Computed values

According to HSE, an iron-on-gallium substitution (Fe_Ga) in tetragonal GaAlSb2 (P-4m2) (ordered phase of the alloy) has a distance from the Fe atom to its nearest neighbour, Sb (charge 0) of 2.63 Å, a displacement of the Fe atom from the lattice site (charge 0) of 0.02 Å, a distance from the Fe atom to its nearest neighbour, Sb (charge -1) of 2.64 Å and a displacement of the Fe atom from the lattice site (charge -1) of 0.02 Å.